We ran DFT (r2SCAN) on InB2P2Sb (P3m1) and found that its N(E) within ~0.2 eV of E<sub>F</sub> is 0.091 states/eV per atom.
When MnCu4S5 (I-4) (-2% biaxial strain in the (001) plane) is calculated with hybrid DFT (HSE06), the N(E) within ~0.2 eV of E<sub>F</sub> is 0.253 states/eV per atom, the degree of spin polarisation around E<sub>F</sub> is 94.91 % and the maximum site-projected spin moment is 3.255 μB.
We ran r2SCAN-L on Ir2Si (Fm-3m) and found that its N(E) within ~0.2 eV of E<sub>F</sub> is 0.844 states/eV per atom and its average Fermi velocity is 6.312 10⁵ m/s.
We ran r2SCAN-L on Au3InSn2 (P6/mmm) and found that its N(E) within ~0.2 eV of E<sub>F</sub> is 0.456 states/eV per atom.
When Al<sub>5</sub>NiCo<sub>2</sub> (R-3m, No. 166) (pressure: 3 GPa) is calculated with DFT-PBEsol, the N(E) within ~0.2 eV of E<sub>F</sub> is 0.822 states/eV per atom, the degree of spin polarisation around E<sub>F</sub> is -46.67 % and the maximum site-projected spin moment is 1.220 μB.
When Sn<sub>2</sub>Ru (I4/mcm, No. 140) (uniaxially strained by -2.4% along [100]) is calculated with PBEsol+SOC, the N(E) within ~0.2 eV of E<sub>F</sub> is 0.622 states/eV per atom.
When Pt<sub>2</sub>NbSSe<sub>5</sub> (P3m1, No. 156) (pressure: 2 GPa) is calculated with rev-vdW-DF2, the N(E) within ~0.2 eV of E<sub>F</sub> is 0.369 states/eV per atom.
When In<sub>2</sub>Pd<sub>2</sub>AgNi (P3m1, No. 156) (constrained to the NiAgCu<sub>2</sub>In<sub>2</sub> lattice) is calculated with WC, the N(E) within ~0.2 eV of E<sub>F</sub> is 0.425 states/eV per atom.